Simulation summary

According to r2SCAN+rVV10, C40 VSi2 (P6222) has a DOS within ~0.2 eV of E_F of 0.541 states/eV per atom.
At the r²SCAN level, FeTaO4 (I-4m2) (-3.6% biaxial strain in the (001) plane) shows a cell volume per atom of 12 Å³/atom.